[DFT-PBE] L11 NiCu(11-20), 3.8 Å thick layer: calculated band gap = 0.00 eV
[DFT-PBE] trigonal C1 Ge1 Si2(11-20) [#156], 5.2 Å thick layer: mean distance to the nearest neighbour = 2.050 Å, distance between the film's outermost nuclei = 4.702 Å, shortest distance between two atoms = 1.690 Å
[PBEsol+D3] vacancy-ordered double perovskite Cs2TeCl6(111), 6.0 Å thick layer: ionization energy = 6.23 eV
[PET-OMAD-S (machine-learned potential)] CsCl-type CsI(110), 9.6 Å thick layer: surface energy = 0.11 J/m²